Calculated properties

When the band of the bend of SiH bonded to two Si (mixed with the bend of H bonded to two Si; the lower in wavenumber of 2 such; one mode per cell) at the reacting site after the step H* + H* → H2(g) (with both atoms from the first of two neighbouring top atoms that aren't dimerised (SiH-H and SiH-H); each site atom also has an outer H) on hydrogen-covered 2×1 silicon (001) surface (2.4 nm² supercell) is calculated with DFT-PBEsol (remark: the product may have lower forms), the ν̃_harm is 493 1/cm.